DFT results

Formula	Space group	Method	Magnetic moment per atom [μB/atom]
Hf4C3N	R-3m	r²SCAN	0.00